{"formula": "orthorhombic Ir2RhMg", "sg": "Imma", "xc": "r2SCAN", "Rh-site field-gradient asymmetry parameter": 0.87}
{"formula": "orthorhombic Pt2Sr2Ge", "sg": "Fdd2", "xc": "r2SCAN", "Ge-site field-gradient asymmetry parameter": 0.42}